{"formula": "Cu2ZnIn2Se2S3", "sg": "Cm", "xc": "AM05", "remark": "doubtful: it includes the strain energy of another functional's geometry", "heat of formation [eV/atom]": -0.48}
{"formula": "Hf2TiMoSi2", "sg": "P21/m, monoclinic", "xc": "r²SCAN", "heat of formation [eV/atom]": -0.76}
{"formula": "CsPdCl3", "sg": "Ibam, orthorhombic", "xc": "PBEsol", "heat of formation [eV/atom]": -1.18}
{"formula": "Sn3Ge3SeS3Te2", "sg": "Cm, monoclinic", "xc": "AM05", "remark": "doubtful: it includes the strain energy of another functional's geometry", "heat of formation [eV/atom]": -0.31}
{"formula": "ScHfRuCo", "sg": "P4mm", "xc": "r²SCAN", "heat of formation [eV/atom]": -0.60}
{"formula": "Nb2CuAl3", "sg": "P63/mmc", "xc": "r2SCAN+SOC", "heat of formation [eV/atom]": -0.49}
{"formula": "CaIn2PbBr6", "sg": "R3, rhombohedral", "xc": "mBEEF", "heat of formation [eV/atom]": -1.34}
{"formula": "MoPt2S5Te", "sg": "Cm, monoclinic", "xc": "LDA", "remark": "doubtful: it includes the strain energy of another functional's geometry", "heat of formation [eV/atom]": -0.44}
{"formula": "YZr5In6", "sg": "Immm", "xc": "SevenNet-l3i5 (machine-learned potential)", "heat of formation [eV/atom]": -0.35}
{"formula": "RuPt5", "sg": "Amm2, orthorhombic", "xc": "SevenNet-0 (machine-learned potential)", "heat of formation [eV/atom]": 0.03}
{"formula": "Na2PtS2", "sg": "Immm, orthorhombic", "xc": "GAM", "heat of formation [eV/atom]": -0.71}
{"formula": "BiScTe3", "sg": "R3m, rhombohedral", "xc": "rev-vdW-DF2", "heat of formation [eV/atom]": -0.35}
{"formula": "Hf2NiC", "sg": "Cmcm", "xc": "HSE06", "remark": "doubtful: it includes the strain energy of another functional's geometry", "heat of formation [eV/atom]": -0.75}
{"formula": "LaPt2ZnSi", "sg": "P4/nmm, tetragonal", "xc": "PBEsol", "heat of formation [eV/atom]": -0.98}
{"formula": "TaBSe", "sg": "R-3m, rhombohedral", "xc": "rVV10", "heat of formation [eV/atom]": -0.71}
{"formula": "Ca3Pt4Ga2", "sg": "C2/m, monoclinic", "xc": "WC", "remark": "doubtful: it includes the strain energy of another functional's geometry", "heat of formation [eV/atom]": -0.88}